Computed values

| formula | case | method | remark | quadrupole coupling C_Q of ⁷¹Ga [MHz] | field-gradient asymmetry η |
|---|---|---|---|---|---|
| InGaZnO4 in a low-density amorphous state at 4.75 g/cm³ | Ga atom (neighbours O at 1.83, 1.84 and 1.85 Å; H at 1.59 Å; nearest metal Zn at 2.96 Å; 1.59 Å from the defect) at an O vacancy holding one H (charge -1; as H on metal; the missing O was bonded to 1 In, 2 Ga and 1 Zn; nearest metals Ga at 1.9 Å, Ga at 2.2 Å, In at 2.3 Å, Ga at 2.9 Å and Zn at 3.0 Å) | LAK on r2SCAN geometries | such values missed their lab check; a learned potential made the glass; metals trap two of the electrons, and in HSE06 such forms are almost never as stable as charge +1 | 7.9 | 0.23 |